First-principles data

compound, space group, case, functional, remark, result, measured
Ti2S2SeTe, P3m1, -, r²SCAN+rVV10, -, lowest ω_opt(Γ) (< 0 if imaginary) 27.34 1/cm, -
Rb2PdOSe, Imm2, -, PET-OMat-S (machine-learned potential), -, lowest ω_opt(Γ) (< 0 if imaginary) 44.49 1/cm, -
H2InI5, P1, -, r²SCAN+D3(BJ), -, lowest ω_opt(Γ) (< 0 if imaginary) 27.37 1/cm, -
FeIr2Cd3, P4/mmm, at the lattice parameters of FeIr2Al3, hybrid DFT (HSE06), -, lowest ω_opt(Γ) (< 0 if imaginary) 121.3 1/cm, -
GaAl3P3Sb, Cm, -, GFN1-xTB (tight binding), -, lowest ω_opt(Γ) (< 0 if imaginary) 34.72 1/cm, -
cubic ZrO2, Fm-3m, -, DFT-LDA, -, lowest ω_opt(Γ) (< 0 if imaginary) 264.7 1/cm; direction-averaged optical dielectric constant 5.802; direction-averaged n(0) 2.409; birefringence Δn (ne − no) 0.000, "electronic permittivity = 4.8 (cubic), refractive index = 2.18 (cubic, single crystal, at 589 nm, synthetic gem cubic zirconia); ZrO2 (baddeleyite, P21/c): size of the birefringence = 0.07 (single crystal, at 589 nm)"
Ta2CuRuNi2Ga2, C222, -, DFT (r2SCAN), -, lowest ω_opt(Γ) (< 0 if imaginary) 51.63 1/cm, -
Mo2TiSe6, C2/m, -, rVV10, -, lowest ω_opt(Γ) (< 0 if imaginary) -33.13 1/cm, -
K2YBiS4, P2/m, "ε = +2.25% along [100], all other strain components zero", hybrid DFT (HSE06), -, lowest ω_opt(Γ) (< 0 if imaginary) 44.48 1/cm, -
YRhPdZn, F-43m, -, SevenNet-0 (machine-learned potential), -, lowest ω_opt(Γ) (< 0 if imaginary) 80.56 1/cm, -
Au2Sn3In, P-6m2, -, DFT (PBEsol), -, lowest ω_opt(Γ) (< 0 if imaginary) 19.20 1/cm, -
Ta4N3, I4/mmm, -, PET-OMat-S (machine-learned potential), -, lowest ω_opt(Γ) (< 0 if imaginary) 95.35 1/cm, -
CsCl-type CoSi, Pm-3m, "ε_biax = -2.25% in the (001) plane, all other strains zero", hybrid DFT (HSE06), -, lowest ω_opt(Γ) (< 0 if imaginary) 311.6 1/cm, -
Au6MgAl, Fm-3m, -, EAM (force field), -, lowest ω_opt(Γ) (< 0 if imaginary) 36.88 1/cm, -
Hf3Zn2In, P4/mmm, -, PET-OMat-S (machine-learned potential), -, lowest ω_opt(Γ) (< 0 if imaginary) 61.26 1/cm, -
CoAsS, Pmn21, strained +1.2% in shear between [010] and [001], CHGNet 0.3.0 (machine-learned potential), -, lowest ω_opt(Γ) (< 0 if imaginary) 96.99 1/cm, -
Al2B3P4Sb, R3m, -, hybrid DFT (HSE06), -, lowest ω_opt(Γ) (< 0 if imaginary) 80.34 1/cm, -
SrInClBr2, P21/m, -, MACE-MPA-0 (machine-learned potential), -, lowest ω_opt(Γ) (< 0 if imaginary) 24.86 1/cm, -
V3Ni2, I4/mmm, "ε = +2% along [001], all other strain components zero", PET-OMat-S (machine-learned potential), -, lowest ω_opt(Γ) (< 0 if imaginary) 106.2 1/cm, -
Cu2CdSnTe4, I-42m, -, BEEF-vdW, -, lowest ω_opt(Γ) (< 0 if imaginary) 37.39 1/cm, -
ScGaN2, Cm, -1% axial strain in the [010] direction, hybrid DFT (HSE06), -, lowest ω_opt(Γ) (< 0 if imaginary) 136.4 1/cm, -
VPdGeSi, Pmn21, at the lattice parameters of HfPdGeSi, DFT (PBEsol), -, lowest ω_opt(Γ) (< 0 if imaginary) 86.69 1/cm, -
Y2AlInO6, Cm, "-3% biaxial strain in the (100) plane, other dimensions held", hybrid DFT (HSE06), -, lowest ω_opt(Γ) (< 0 if imaginary) 91.49 1/cm, -
Au2CuAl, Cmmm, -, DFT (PBEsol), doubtful: it relaxed to a cell whose proportions differ from the given one's by over 8%, lowest ω_opt(Γ) (< 0 if imaginary) 53.28 1/cm, -
Ag4Mg2InGa, P4/mmm, -, hybrid DFT (HSE06), -, lowest ω_opt(Γ) (< 0 if imaginary) 17.25 1/cm, -
Mn3FeAl4, P4/mmm, +1.5% biaxial strain in the (110) plane, DFT (PBEsol), -, lowest ω_opt(Γ) (< 0 if imaginary) 119.9 1/cm, -
PtCu2Al, I-4m2, at the lattice parameters of PtNi2Al, MACE-MPA-0 (machine-learned potential), -, lowest ω_opt(Γ) (< 0 if imaginary) 114.3 1/cm, -
CaMg5Sb4, P-3m1, -, DFT (r2SCAN), -, lowest ω_opt(Γ) (< 0 if imaginary) 44.41 1/cm; direction-averaged lattice contribution to the thermal conductivity at 300 K 1.536 W/m-K; phonon thermal conductivity perpendicular to the c-axis at 300 K 1.514 W/m-K; lattice thermal conductivity parallel to c (300 K) 1.579 W/m-K; directionally averaged lattice thermal conductivity at 300 K without isotope scattering 1.553 W/m-K, -
Cs4AuHCl2, P2/m, +1.5% axial strain in the [010] direction, DFT (PBEsol), -, lowest ω_opt(Γ) (< 0 if imaginary) 23.53 1/cm, -
CaAuSb, P63mc, -, SevenNet-l3i5 (machine-learned potential), -, lowest ω_opt(Γ) (< 0 if imaginary) 49.05 1/cm, -
GeSiC, Imm2, -, DFT (PBEsol), -, lowest ω_opt(Γ) (< 0 if imaginary) 117.5 1/cm, -
α-GeTe, R3m, -1% uniaxial strain along [1-100], hybrid DFT (HSE06), -, lowest ω_opt(Γ) (< 0 if imaginary) 106.6 1/cm, -